La4Pd12Au (#229) was studied in r²SCAN, where its formation energy equals -0.80 eV/atom.
CaAg8 (I4/mmm) was studied in r²SCAN, where its mean Bader charge (Ca) equals 1.37 e and its mean Bader charge (Ag) equals -0.17 e.
Within r2SCAN+rVV10, Rb2GdTbS4 (P-3m1) (remark: 4f levels left out) is found to have a calculated band gap of 2.66 eV.
GeAsTe3 (#11) was studied in r2SCAN+rVV10, where its states at the Fermi level equals 0.35 per eV per atom.
Within r²SCAN, Nb4InC2P (P-6m2) is found to have a bulk modulus of 188 GPa.
LaNiZnAl (R3m) was studied in r²SCAN, where its mean Bader charge (La) equals 1.35 e, its mean Bader charge (Ni) equals -1.57 e, its mean Bader charge (Zn) equals -0.80 e and its mean Bader charge (Al) equals 1.02 e.
Within r²SCAN, Mg4AuZn (I422) is found to have a states at the Fermi level of 0.30 per eV per atom.
Within r2SCAN shifted to the HSE06 gap, RbPbNbO4 (#11) is found to have an onset of direct absorption at 1 per μm of 4.70 eV, a calculated onset above band gap of 0.08 eV, an onset of direct absorption at 10 per μm of 5.27 eV, a direct absorption at 589 nm of 0.00 per μm and an efficiency of an ideal solar cell 0.5 μm thick by direct absorption of 0.0 %.
YFeCo (#187) was studied in r²SCAN, where its elastic constant (C11) equals 199 GPa, its elastic constant (C12) equals 114 GPa, its elastic constant (C13) equals 50.5 GPa, its elastic constant (C33) equals 166 GPa and its elastic constant (C44) equals 50.6 GPa.
Within r²SCAN, Ca3Al4Si2 (C2/m) is found to have a states at the Fermi level of 0.31 per eV per atom.
Within r²SCAN, Ni3Ir2B2 (#12) is found to have a plasma frequency of 4.00 eV, a rms Fermi velocity of 2.85 ×10⁵ m/s, a resistivity times mean free path of 10.0 ×10⁻¹⁶ Ω m², a lowest plasma frequency of 3.32 eV, a highest plasma frequency of 4.37 eV and a resistivity times mean free path along best axis of 8.92 ×10⁻¹⁶ Ω m².
Within r²SCAN, Ca2Pt4ZnGa3 (#115) is found to have a shear modulus of 33.8 GPa, a Young's modulus of 92.6 GPa, a Poisson ratio of 0.37, a density of 10.2 g/cm³, a hydrostatic bulk modulus of 117 GPa and a universal anisotropy index of 0.36.
Within r²SCAN, SrPd6Sn4 (#187) is found to have a formation energy of -0.62 eV/atom.
Fr3Ca2I2Cl5 (#139) was studied in r²SCAN, where its r2SCAN gap without the coupling equals 4.93 eV.
Within r²SCAN, SrZn2GaGe (Imm2) is found to have an interband ε2 (0.5 eV) of 43, an interband ε2 (0.75 eV) of 23, an interband ε2 (1 eV) of 13, an interband ε2 (1.25 eV) of 16, an interband ε2 (1.5 eV) of 17 and an interband ε2 (2 eV) of 20.
Within r2SCAN+U+rVV10, MoOF (#12) is found to have a bulk over shear modulus of 1.59, a longitudinal sound speed of 4.65 km/s, a transverse sound speed of 2.72 km/s, a mean sound speed of 3.02 km/s, a Debye temperature of 385 K and a minimum lattice thermal conductivity of 1.0 W/(m K).
Within r²SCAN, LiY3Rh2 (P-3m1) is found to have a formation energy of -0.62 eV/atom.
Mg6Sn2Ge (#71) was studied in r²SCAN, where its formation energy equals -0.28 eV/atom.
CaHf4S8 (R-3m) was studied in r²SCAN, where its nearest neighbours (Hf–S) equals 2.54 Å and its nearest neighbours (Ca–S) equals 2.79 Å.
Within r²SCAN, VMoFe2 (#123) is found to have a mean Bader basin volume (V) of 10.6 Å³, a mean Bader basin volume (Mo) of 15.8 Å³ and a mean Bader basin volume (Fe) of 13.3 Å³.
Within r²SCAN, Ca3Au3Ga8 (#12) is found to have a mean Bader basin volume (Ca) of 13.6 Å³, a mean Bader basin volume (Au) of 26.6 Å³ and a mean Bader basin volume (Ga) of 18.7 Å³.
Within r²SCAN, Y3InN (#194) is found to have a permittivity at 633 nm (ε1) of 3.0 and a permittivity at 633 nm (ε2) of 15.
Within r²SCAN, Ba2LaHfO6 (#12) (remark: metallic, and in good metals electrons carry most of the heat) is found to have a bulk over shear modulus of 2.57, a longitudinal sound speed of 4.90 km/s, a transverse sound speed of 2.48 km/s, a mean sound speed of 2.78 km/s, a Debye temperature of 324 K and a minimum lattice thermal conductivity of 0.84 W/(m K).
HfMn2 (#166) was studied in r²SCAN, where its mean Bader basin volume (Hf) equals 15.5 Å³ and its mean Bader basin volume (Mn) equals 15.6 Å³.
Sr2Ta2O7 (#12) was studied in r²SCAN, where its elastic constant (C46) equals 12.2 GPa.
HfNi5 (F-43m) was studied in r²SCAN, where its interband ε2 (0.5 eV) equals 92, its interband ε2 (0.75 eV) equals 91, its interband ε2 (1 eV) equals 59, its interband ε2 (1.25 eV) equals 47, its interband ε2 (1.5 eV) equals 38 and its interband ε2 (2 eV) equals 22.
NiPt6Sb (#69) was studied in r²SCAN, where its mean Bader basin volume (Ni) equals 10.5 Å³, its mean Bader basin volume (Pt) equals 16.3 Å³ and its mean Bader basin volume (Sb) equals 14.6 Å³.
K3Cu3Ta2Se8 (#15) was studied in r2SCAN+rVV10, where its hole mass (along b) equals 0.89 m_e, its hole mass (at 22° from [101]) equals 13 m_e and its hole mass (at 9° from [10−1]) equals 20 m_e.
Sc2MgPt4Al (#123) was studied in r²SCAN, where its volume equals 16.2 Å³/atom.
ZnNiO(AsO4) (#62) was studied in r2SCAN+U shifted to the HSE06 gap, where its calculated onset above band gap equals 0.43 eV, its onset of direct absorption at 10 per μm equals 2.75 eV, its direct absorption at 589 nm equals 0.091 per μm and its efficiency of an ideal solar cell 0.5 μm thick by direct absorption equals 13.8 %.
Within r²SCAN, SrAg8In4 (#139) is found to have an absorption of a small sphere in water (400 to 700 nm) of 18 μm²/μm³ and an absorption of a small sphere in water (700 to 1350 nm) of 3.3 μm²/μm³.
Within r2SCAN+U, PbBiPuO6 (#163) is found to have a mean Bader charge (Pb) of 1.54 e, a mean Bader charge (Bi) of 2.01 e, a mean Bader charge (Pu) of 2.71 e and a mean Bader charge (O) of -1.04 e.